Calculated properties

Crystal, Symmetry, Case, Theory, Result
TaW, P4/nmm, "(110) surface, ending in TaW over TaW", r2SCAN meta-GGA, mean tensile surface stress (τ_11 + τ_22)/2 4.4 N/m
β-Ga2O3, C2/m, Li on Ga's site, r2SCAN meta-GGA, ε(0/+) − E_v 0.24 eV; acceptor ionization energy (-/0) 0.61 eV; ε(2-/-) − E_v 0.84 eV